DFT results

When Sc6WSb2 in P-62m, hexagonal is calculated with GGA-PBEsol (remark: without LO-TO splitting), the top zone-centre optical mode is 283 cm⁻¹. When ZnIn5Ga4 in C2/m, monoclinic is calculated with GGA-PBEsol (remark: without LO-TO splitting), the top zone-centre optical mode is 177 cm⁻¹.